Simulation summary

MACE-MPA-0 (machine-learned potential) predicts that Ge3Si3N8 [C2] has a K_0 of 210 GPa.
Stillinger-Weber (force field) gives a (110) slab of zinc blende ZnSe (thickness t = 5.9 Å) a γ_surf of 0.95 J/m². Experimentally, the (110) surface of ZnSe (F-43m) has a surface energy of 0.6 J/m² ((110) face, fracture energy, fracture experiments).
MACE-MPA-0 (machine-learned potential) gives V_Si^0 (site 3 of 5) in orthorhombic ordered Ge0.125Si0.875 [Amm2] (32-site supercell, μ_Si at the Si-rich limit) a formation energy of 2.25 eV.
PBE+D3(BJ) gives a two-dimensional (2D) nanosheet of orthorhombic LaCeTe6 [Amm2] (2-layer-thick film) a magnetic moment per atom of 0.06 μB/atom.
MS2 gives the (111) surface of Au [Fm-3m] (7.1 Å film) (remark: doubtful) an electronic DOS in a window of about ±0.2 eV centered on the Fermi energy of 0.312 states/eV per atom.
DFT-PBEsol gives CsRbH2 [R-3m] an a-axis length of 4.284 Å, a c-axis lattice parameter of 21.16 Å, a ρ_calc of 3.264 g/cm³, an avg. NN distance r_NN of 3.010 Å and a shortest interatomic distance of 2.981 Å.
DFT-PBEsol gives a (11-20) slab of trigonal Ga2CO [P3m1] (thickness t = 9.9 Å) (remark: doubtful) an electronic DOS in a window of about ±0.2 eV centered on the Fermi energy of 0.084 states/eV per atom.
DFT-PBEsol predicts that Si substituting for Al (site 2 of 3) in Ga4Al3As7 [R3m] (1 in 9) (remark: doubtful: it relaxed to a cell whose proportions differ from the given one's by over 8%) has a substitution energy of 1.62 eV.
DFT-PBE gives C_As in wurtzite gallium monoarsenide (5.56% C-doped) an a-axis length of 4.019 Å, a c-axis lattice parameter of 6.620 Å, an average of the 4 shortest interatomic distances from the doping site of 2.077 Å and a relative change in mean atomic volume of -3.463 %.
DFT-r2SCAN gives monoclinic ordered Ba0.5Sr0.5Hf0.5Zr0.5O3 [C2/c] an alloy formation enthalpy from the Cmcm parent compounds BaSrHf2O6 and BaSrZr2O6 of 0.265 meV/atom.
DFT-r2SCAN predicts that a (010) slab of monoclinic InSn [C2/m] (thickness t = 11.8 Å) has a γ_surf of 0.31 J/m².
DFT-r2SCAN predicts that the (11-20) surface of ZrVC2 [R-3m] (4.7 Å film) has a γ_surf of 3.11 J/m².